Computed values

DFT (LDA) run on LaTi2CoPd in I4mm finished: formation energy from the elements = -0.39 eV per atom
PET-OMat-S (machine-learned potential) run on Na2ScSbTe4 in P2/m finished: formation energy from the elements = -0.83 eV per atom
DFT (r2SCAN) run on niobium monoselenide in P-6m2, No. 187 finished: formation energy from the elements = -0.68 eV per atom
r²SCAN-L run on IrPt2 in P-3m1, No. 164 finished: formation energy from the elements = 0.06 eV per atom
DFT (r2SCAN) run on HfSnO4 in C2/m, No. 12 (remark: doubtful: it includes the strain energy of another functional's geometry) finished: formation energy from the elements = -2.52 eV per atom
hybrid DFT (HSE06) run on Ni5SnSb in P4/mmm finished: formation energy from the elements = -0.17 eV per atom
DFT-PBEsol run on W3SnSe4Te4 in Pmm2, No. 25 (remark: doubtful: it includes the strain energy of another functional's geometry) finished: formation energy from the elements = -0.13 eV per atom
LAK run on PbSiO4 in P2/c, No. 13 (remark: doubtful: it includes the strain energy of another functional's geometry) finished: formation energy from the elements = -1.88 eV per atom
WC run on Ti3MoRh2 in P4/mmm (remark: doubtful: it includes the strain energy of another functional's geometry) finished: formation energy from the elements = -0.63 eV per atom
MACE-MPA-0 (machine-learned potential) run on BeZnS2 in P3m1, No. 156 finished: formation energy from the elements = -0.88 eV per atom
r²SCAN-L run on ScTi2B6 in P6/mmm, No. 191 finished: formation energy from the elements = -0.98 eV per atom
DFT (r2SCAN) run on Ba2LuAsO6 in Fm-3m, No. 225 finished: formation energy from the elements = -2.88 eV per atom
optB88-vdW run on Ir4Sb4Se3S in R3, No. 146 (remark: doubtful: it includes the strain energy of another functional's geometry) finished: formation energy from the elements = -0.36 eV per atom
DFT-PBEsol run on Cu2InSnSb2 in R3m finished: formation energy from the elements = 0.04 eV per atom
DFT (LDA) run on SrPb5Se6 in C2/m, No. 12 (remark: doubtful: it includes the strain energy of another functional's geometry) finished: formation energy from the elements = -0.76 eV per atom
BEEF-vdW run on Mg2La3In in P4/mmm, No. 123 (remark: doubtful: it includes the strain energy of another functional's geometry) finished: formation energy from the elements = -0.24 eV per atom